Simulation summary

[DFT-HSE06] zincite (ZnO), Mn replacing Zn, charge +2, spin 3/2, about Cs symmetry, nucleus: Zn with 4 O at 1.93 to 2.15 Å, 3.27 Å from the atom with the most spin: ⁶⁷Zn quadrupolar coupling constant CQ = 31.4 MHz, η_EFG = 0.08, net spin within the atom's Voronoi cell = 0.002 electrons, spin-up minus spin-down s occupation in the atom's PAW sphere = 0.001 electrons, atomic p spin population ρp (PAW sphere) = 0.001 electrons, d-projected spin magnetization within the atom's PAW sphere = -0.001 electrons